Task: estimate the rev-vdW-DF2 result for Ni(CO)₄ adsorbed on the (111) face of NiSi terminated by both nickel and silicon and already bearing 2.6 silicon adatoms per square nanometer (surface cell area 1.16 nm²).
Answer: internal Ni-C bond length of the adsorbate 1.81 angstrom and internal C-O bond length of the adsorbate 1.15 angstrom